Simulation summary

## monoclinic CdMgSi2Sb2P2 (C2, no. 5)
HLE16 results
CBM effective mass: 0.15 mₑ

## Rb3ScAl2Sb3H3 (R3)
r²SCAN results
CBM effective mass: 0.73 mₑ

## ZrSn2S2Se4 (C2/m)
optB86b-vdW results
remark: doubtful: the gap is so narrow that the bands may be inverted
CBM effective mass: 0.89 mₑ

## trigonal Pt2HfS4Se2 (P-3m1, no. 164)
optB86b-vdW results
CBM effective mass: 0.60 mₑ

## orthorhombic ZnCdMg2Te2Se2 (Pmm2, no. 25)
r²SCAN+D3(BJ)-ATM results
CBM effective mass: 0.17 mₑ

## triclinic HgAg2GeTeSSe2 (P1, no. 1)
r²SCAN results
CBM effective mass: 0.09 mₑ

## orthorhombic Cd2Ca2AsS2Cl (Imm2, no. 44)
PBEsol results
CBM effective mass: 0.16 mₑ

## rhombohedral CaB2ZrO6 (R-3c, no. 167)
r²SCAN+rVV10 results
CBM effective mass: 2.02 mₑ

## TiAs2O6Cl2 (P-3)
r²SCAN+D3(BJ) results
CBM effective mass: 2.62 mₑ

## monoclinic Au2MgGeS2Se2 (C2, no. 5)
PBEsol results
remark: doubtful
CBM effective mass: 0.52 mₑ

## orthorhombic magnesium metasilicate (MgSiO3) (Ibam, no. 72)
r²SCAN+D3(BJ) results
CBM effective mass: 0.50 mₑ

## monoclinic Mg2Ba4Sb3As (Cm, no. 8)
WC results
CBM effective mass: 0.32 mₑ